1. α-quartz SiO2(10-10) slab with vicinal silanols at 7.6 per nm², band of the O-H stretch of hydrogen-bonded OH bonded to Hf and Si (the lower in wavenumber of 2 such; one mode per cell) at the reacting site after the step O-H* + HfCl4 → O-HfCl3* + HCl, lateral cell size 1.3 nm²: PBEsol (remark: not checked against measurements; the product may have lower forms; rough, from few k-points) IR intensity per cell summed over both in-plane directions 2300 km/mol